Simulation summary

r2SCAN gives a crystalline Ti3AlN4/amorphous zirconia stack, with 4.5 O/nm² at the interface (remark: a learned potential made the glass) a work function of the parted electrode of 5.865 eV.
r2SCAN predicts that a largely disordered Y3Tl/amorphous hafnium silicate stack (remark: a learned potential made the glass) has a work function of the parted electrode of 2.913 eV and a unrelaxed work of separation of 3.471 J/m².
r2SCAN gives MoSc on amorphous ZrO2 (remark: a learned potential made the glass) a work function of the parted electrode of 3.206 eV and a unrelaxed work of separation of 4.430 J/m².
r2SCAN gives an AgSr/amorphous alumina stack (remark: a learned potential made the glass) a work function of the parted electrode of 2.527 eV and a unrelaxed work of separation of 1.928 J/m².
r2SCAN gives a largely disordered BeMo/amorphous zirconia stack, with 2 O/nm² at the interface (remark: a learned potential made the glass) a work function of the parted electrode of 4.391 eV and a unrelaxed work of separation of 2.800 J/m².
r2SCAN predicts that a crystalline chromium/amorphous zirconia stack, with 4.5 O/nm² at the interface (remark: a learned potential made the glass) has a work function of the parted electrode of 5.183 eV and a unrelaxed work of separation of 2.992 J/m².
r2SCAN gives a crystalline Nb3ScN4/amorphous hafnium oxide stack, with 7 O/nm² at the interface (remark: a learned potential made the glass) a work function of the parted electrode of 5.564 eV.
r2SCAN predicts that a Hf3Ag/amorphous alumina stack (remark: a learned potential made the glass) has a work function of the parted electrode of 3.634 eV and a unrelaxed work of separation of 2.740 J/m².